NH3 adsorbed on the Mo(110) surface was studied in optB88-vdW//rev-vdW-DF2 (remark: the same calculation in rev-vdW-DF2 missed its lab check), where its adsorbate binding energy (negative = attractive) equals -1.12 eV.

phenol adsorbed on bare NiSi(010), in the setting Pnma, whose b is the shortest axis (non-dissociative adsorption, θ = 0.89 nm⁻²) was studied in rev-vdW-DF2 (remark: not checked against measurements; may include a relaxation of the slab itself; the thin slab distorts; the surface is metastable, as it has a lower form), where its electronic adsorption energy ΔE_ads, exothermic negative equals -1.40 eV.

Within optB88-vdW//rev-vdW-DF2, the CH2CH2CH2CHCH ring adsorbed on Ru(0001) (remark: the same calculation in rev-vdW-DF2 missed its lab check) is found to have an adsorbate binding energy (negative = attractive) of -1.40 eV and a formation energy with CH4(g) and H2(g) as reference states of 3.40 eV.

Within rev-vdW-DF2//r2SCAN+rVV10, GeCl4 adsorbate on a bare silicon (100) substrate, p(2×2) buckled-dimer surface (non-dissociative adsorption, θ = 0.85 nm⁻²) (remark: the same calculation in r2SCAN+rVV10 missed its lab check; at best metastable, as a reacted form is lower in r2SCAN+rVV10) is found to have an electronic adsorption energy ΔE_ads, exothermic negative of -0.47 eV.

SiI4 on the (101) face of low-cristobalite SiO2 bearing 4.9 single silanol groups per nm² (non-dissociative adsorption, θ = 0.61 nm⁻²) was studied in r2SCAN+rVV10 (remark: this method missed its lab check), where its electronic adsorption energy ΔE_ads, exothermic negative equals -0.64 eV.

Within r2SCAN+rVV10, hexafluoroacetylacetone (enol) adsorbed on bare Si0.5Ge0.5(100), with buckled dimers (p(2×2)) (non-dissociative adsorption, θ = 0.82 nm⁻²) (remark: this method missed its lab check; one random arrangement of the alloy) is found to have an electronic adsorption energy ΔE_ads, exothermic negative of -2.57 eV.

Within rev-vdW-DF2//r2SCAN+rVV10, chlorine adatom on the clean GaSb (110) surface (surface coverage 0.63 /nm²) (remark: the same calculation in r2SCAN+rVV10 missed its lab check; a self-trapped state could be lower; the gap nearly closes, so it's sensitive to the cell and method) is found to have an electronic adsorption energy ΔE_ads, exothermic negative of -3.04 eV and an adsorption energy using one-half the total energy of free Cl2 as the zero of -1.62 eV.

SiH2Cl2 adsorbed on fluorinated α-Al2O3(0001), with 15.3 bridging F per nm² (coverage 0.73 per nm², intact) was studied in RPA@PBEsol//r2SCAN+rVV10 (remark: not checked against measurements), where its electronic adsorption energy ΔE_ads, exothermic negative equals -0.18 eV.

CH2CCH2 adsorbed on the Al-terminated θ-CuAl2(001) surface was studied in r2SCAN+rVV10//rev-vdW-DF2 (remark: the same calculation in rev-vdW-DF2 missed its lab check), where its adsorbate binding energy (negative = attractive) equals -2.43 eV and its formation energy with CH4(g) and H2(g) as reference states equals 2.77 eV.

N2H4 on an a-HfO2 surface with an OH density of 6.7 nm⁻² (non-dissociative adsorption, θ = 0.84 nm⁻²) was studied in ωB97M-V//r2SCAN+rVV10 (remark: not checked against measurements; one small patch, and a learned potential made the glass), where its electronic adsorption energy ΔE_ads, exothermic negative equals -1.41 eV.

Within optB88-vdW//rev-vdW-DF2, Ir(MeCp)(chd) adsorbed on Ir(111) precovered with 5.6 NH per nm² (1.61 nm² cell, chd: 1,3-cyclohexadiene) (remark: the same calculation in rev-vdW-DF2 missed its lab check on clean surfaces; the layer has a lower arrangement that the search missed; the search may have missed a lower arrangement of the layer) is found to have an adsorbate binding energy (negative = attractive) of -1.20 eV.

Within vdW-DF2, WF6 adsorbed on bare W(110) (coverage 0.88 per nm², intact) (remark: the same calculation in r2SCAN+rVV10 missed its lab check; at best metastable, as a reacted form is lower in r2SCAN+rVV10) is found to have an electronic adsorption energy ΔE_ads, exothermic negative of -1.39 eV.